Calculated properties

We ran r2SCAN meta-GGA on Gd6IrO12 in R-3 and found that its phonon contribution to the Helmholtz free energy (T = 50 K) is 57 meV per atom, its phonon contribution to the Helmholtz free energy (T = 100 K) is 55 meV per atom, its phonon contribution to the Helmholtz free energy (T = 200 K) is 44 meV per atom, its phonon contribution to the Helmholtz free energy (T = 298 K) is 25 meV per atom, its phonon contribution to the Helmholtz free energy (T = 600 K) is -72 meV per atom and its phonon contribution to the Helmholtz free energy (T = 1000 K) is -257 meV per atom.